First-principles data

tetragonal InAg₂BS₄ [I4̄] by GGA-PBEsol => cell volume per atom 20 Å3/atom
Pd3PtCu4 [Im-3m] by EAM (force field) => cell volume per atom 13 Å3/atom
orthorhombic Al₅P₂Bi₃ [Imm2] by r²SCAN => cell volume per atom 27 Å3/atom
BaHfBi2O8 [C2/m] by r²SCAN => cell volume per atom 16 Å3/atom
monoclinic SnBePAs [Cc] by GGA-PBEsol => cell volume per atom 21 Å3/atom
tetragonal GST124 (GeSb₂Te₄) [I4̄m2] by GGA-PBEsol => cell volume per atom 31 Å3/atom
UNi2In [Fm-3m] by BEEF-vdW => cell volume per atom 17 Å3/atom
trigonal Ni₃CoSiGe [P3m1], at 3 gigapascals by LDA => cell volume per atom 10 Å3/atom